Simulation summary

DD-r2SCANH predicts that an As dopant on a S site in SiSSe (space group P$\bar{1}$, no. 2) (substituted fraction x = 1/12) has a calculated gap between filled and empty levels of 2.510 eV, a net spin moment of the cell of 1 μB and a largest spin moment on one atom of 0.403 μB.
AK13 gives ordered W$_{0.5}$Mo$_{0.5}$S$_{0.5}$SeTe$_{0.5}$ (space group P3m1, no. 156) a calculated gap between filled and empty levels of 0.023 eV.
r2SCAN50 gives a Ta dopant on a Sn site in 2H-SnS$_{2}$ (space group P$\bar{3}$m1, no. 164) (substituted fraction x = 1/9) a calculated gap between filled and empty levels of 0.000 eV and a largest spin moment on one atom of 0.500 μB.
HISS gives Mg substituting for W in scheelite-type BaWO4 (space group I41/a) (12.5% Mg) a calculated gap between filled and empty levels of 4.372 eV, a net spin moment of the cell of 4 μB and a largest spin moment on one atom of 0.838 μB.
rev-vdW-DF2 predicts that a Zr dopant on a Ti site in a sheet of TiS$_{2}$ (substituted fraction x = 1/12) has a calculated gap between filled and empty levels of 0.000 eV.
r²SCAN gives a neutral Cu vacancy in CuSbSe (space group Pnma) (24-atom cell) a calculated gap between filled and empty levels of 0.000 eV.
PBEsol gives a S dopant on a N site (site 3 of 4) in Sc$_{4}$Y$_{3}$N$_{7}$ (space group Immm, no. 71) (substituted fraction x = 1/14) a calculated gap between filled and empty levels of 0.000 eV.
r²SCAN predicts that V substituting for Zr (site 2 of 2) in Y4Zr3O12 (space group P-1) (1 in 6) has a calculated gap between filled and empty levels of 0.974 eV.